Calculated properties

Formula; Symmetry; Method; Remark; Highest-frequency Γ mode without LO–TO splitting [1/cm]
InBC; P-6m2; MACE-MPA-0 (machine-learned potential); "doubtful: it relaxed to a cell whose proportions differ from the given one's by over 8%; without LO-TO splitting"; 778